First-principles data

trigonal KMgIrCl6 (P312, no. 149), in the RbMgIrCl6 lattice by DFT-PBEsol -> median energy of the optical transitions 8.531 eV
Ba2Sc2O5 (Pbam) by DFT-r2SCAN -> median energy of the optical transitions 8.549 eV
trigonal ScGeIO6 (P312, no. 149) by DFT (LDA) (remark: doubtful: the cell's symmetry or starting geometry may have kept it from a lower structure) -> median energy of the optical transitions 6.208 eV
MgMoN2 (P63/mmc) by DFT-r2SCAN -> median energy of the optical transitions 4.877 eV
tetragonal zinc selenate (ZnSeO4) (I41/a, no. 88), +0.75% strain applied along the [100] axis by rev-vdW-DF2 -> median energy of the optical transitions 8.275 eV
tetragonal HfV2WO10 (P4, no. 75), at p = 10 GPa by DFT-r2SCAN -> median energy of the optical transitions 5.885 eV
Mg2Ge3ZnO6 (Pm) by rev-vdW-DF2 -> median energy of the optical transitions 5.573 eV, hole mass (harmonic mean over directions) 1.263 m_e
tetragonal Li2TlAsS4 (I-42m, no. 121), +1.5% biaxial strain parallel to (100), zero out-of-plane strain by DFT-PBEsol -> median energy of the optical transitions 4.966 eV, energy relative to the unstrained cell 1.680 meV/atom, mean in-plane stress, positive in tension 0.935 GPa
tetragonal CsKCa2Sb2 (P4mm, no. 99), in the CsKCa2Bi2 lattice by MVS -> median energy of the optical transitions 4.216 eV
PdGeS3 (C2/m) by DFT (LDA) -> median energy of the optical transitions 3.862 eV
rhombohedral BiSc3O6 (R-3, no. 148), in the YSc3O6 lattice by DFT-PBEsol -> median energy of the optical transitions 6.795 eV
triclinic BaSc2Te4O12 (P-1, no. 2), -1.2% strain applied along the [100] axis by DFT-r2SCAN -> median energy of the optical transitions 7.774 eV, energy relative to the unstrained cell 0.635 meV/atom, uniaxial stress, positive in tension -0.912 GPa
trigonal BaZn2As2 (P-3m1, no. 164), +2% biaxial strain parallel to (0001) by DFT-r2SCAN -> median energy of the optical transitions 3.455 eV, energy relative to the unstrained cell 6.762 meV/atom, mean in-plane stress, positive in tension 2.153 GPa
chalcopyrite-type CuPN2 by DFT-PBEsol -> median energy of the optical transitions 7.138 eV
triclinic CH6N3O4Re (P-1, no. 2) by r²SCAN+D3(BJ) -> median energy of the optical transitions 8.362 eV
LuGaCl6 (C2), on the lattice of InGaCl6 by TM -> median energy of the optical transitions 8.940 eV
orthorhombic In4GaB2P7 (Imm2, no. 44), +3% biaxial strain parallel to (010) by DFT-PBEsol -> median energy of the optical transitions 3.733 eV, energy relative to the unstrained cell 15.84 meV/atom, mean in-plane stress, positive in tension 4.172 GPa
orthorhombic lead sulfide (PbS) (Cmcm, no. 63), at p = 8 GPa by mBEEF -> median energy of the optical transitions 3.442 eV
monoclinic Bi2InO4F (C2/m, no. 12), +0.8% biaxial strain parallel to (001) by DFT-PBEsol -> median energy of the optical transitions 6.014 eV, energy relative to the unstrained cell 0.683 meV/atom, mean in-plane stress, positive in tension 1.435 GPa
monoclinic TeSe3O8 (Pm, no. 6), +1% strain applied along the [010] axis by HSE06+BSE -> median energy of the optical transitions 6.428 eV
stillwellite-type barium borophosphate by DFT-PBEsol -> median energy of the optical transitions 12.36 eV
orthorhombic lithium nitride (Li3N) (Cmcm, no. 63) by mBJ -> median energy of the optical transitions 7.375 eV
trigonal RbMgBiCl6 (P312, no. 149), at p = 4.5 GPa by DFT-PBEsol -> median energy of the optical transitions 8.137 eV
monoclinic YWAs3 (P21/m, no. 11), -0.5% biaxial strain parallel to (001) by MVS -> median energy of the optical transitions 1.452 eV